Compound & Functional & Thermal ionization energy of the first trapped electron [eV] & Optical trap depth of the first electron [eV] & U value of the defect [eV] \\
\hline
fourfold-coordinated vacancy adjacent to Nb and Sr in HfO$_{2}$ at Δμ(O) = −1.8 eV & VASP (PBEsol, Makov-Payne) & 1.60 & 2.56 & 0.502 \\